Computed values

YCuS2 (Pnma) by DD-r²SCANH with spin-orbit coupling -> DD-r2SCANH minimum direct gap minus fundamental gap 0.10 eV
BaO6SrTe2 (P1) by DD-r²SCANH with spin-orbit coupling -> DD-r2SCANH minimum direct gap minus fundamental gap 0.08 eV
CaLa2Te4 (I-42d) by DD-r²SCANH with spin-orbit coupling -> DD-r2SCANH minimum direct gap minus fundamental gap 0.00 eV
AuK2P (Cmcm) by DD-r²SCANH with spin-orbit coupling -> DD-r2SCANH minimum direct gap minus fundamental gap 0.00 eV
Cs2PtTe2 (Immm) by DD-r²SCANH with spin-orbit coupling -> DD-r2SCANH minimum direct gap minus fundamental gap 0.56 eV
CCdN2 (R-3m) by DD-r²SCANH with spin-orbit coupling -> DD-r2SCANH minimum direct gap minus fundamental gap 0.00 eV
Ba2NI (P63/mmc) by DD-r²SCANH with spin-orbit coupling -> DD-r2SCANH minimum direct gap minus fundamental gap 0.00 eV
Ba2O6TaTl (Fm-3m) by DD-r²SCANH with spin-orbit coupling -> DD-r2SCANH minimum direct gap minus fundamental gap 0.35 eV
beta-GaS by DD-r²SCANH with spin-orbit coupling -> DD-r2SCANH minimum direct gap minus fundamental gap 0.48 eV
Ag2GeS3 (Cmc2_1) by DD-r²SCANH with spin-orbit coupling -> DD-r2SCANH minimum direct gap minus fundamental gap 0.18 eV
ClIN2Zr2 (R3m) by DD-r²SCANH with spin-orbit coupling -> DD-r2SCANH minimum direct gap minus fundamental gap 1.22 eV
Bi2O6W (Aea2) by DD-r²SCANH with spin-orbit coupling -> DD-r2SCANH minimum direct gap minus fundamental gap 0.00 eV